[r2SCAN meta-GGA] 3C-gallium phosphide, N interstitial: Bader charge on N for defect charge state q = +1 = -2.03 e, Bader charge on N for defect charge state q = 0 = -1.87 e, Bader charge on N for defect charge state q = -1 = -1.80 e
[r2SCAN+rVV10] cristobalite-like GeSe2 (space group I-42d), N on Se's site: Bader charge on N for defect charge state q = -1 = -1.40 e
[r2SCAN meta-GGA] YAG garnet, N interstitial (remark: this charge state isn't settled): Bader charge on N for defect charge state q = +3 = 0.47 e, Bader charge on N for defect charge state q = +2 = 0.19 e, Bader charge on N for defect charge state q = 0 = -0.82 e, Bader charge on N for defect charge state q = -1 = -1.31 e, Bader charge on N for defect charge state q = -3 = -2.18 e
[r2SCAN+rVV10] In4AsP3 (space group P-43m), interstitial N, an ordered alloy: Bader charge on N for defect charge state q = 0 = -1.82 e
[r2SCAN meta-GGA] baddeleyite-type hafnium oxide, N interstitial: Bader charge on N for defect charge state q = +3 = 0.48 e, Bader charge on N for defect charge state q = +2 = 0.19 e, Bader charge on N for defect charge state q = +1 = -0.19 e, Bader charge on N for defect charge state q = 0 = -0.56 e, Bader charge on N for defect charge state q = -1 = -0.95 e
[r2SCAN meta-GGA] bixbyite yttrium oxide, substitutional N impurity at the O site: Bader charge on N for defect charge state q = +3 = -0.20 e, Bader charge on N for defect charge state q = +2 = -0.65 e, Bader charge on N for defect charge state q = 0 = -1.43 e, Bader charge on N for defect charge state q = -1 = -1.90 e
[r2SCAN meta-GGA] α-alumina, N interstitial (remark: the guest may have taken a host atom's site): Bader charge on N for defect charge state q = -3 = -2.45 e
[r2SCAN+rVV10] H-covered diamond(001)-2×1, neutral N atom on C's site, 1.01 nm² cell (remark: a carrier lies partly on the slab's underside; its electronic state is in doubt): Bader charge of the N atom (in the top atomic layer) = -0.92 e, Bader charge of the N atom (in the fourth atomic layer (under a dimer row)) = -0.95 e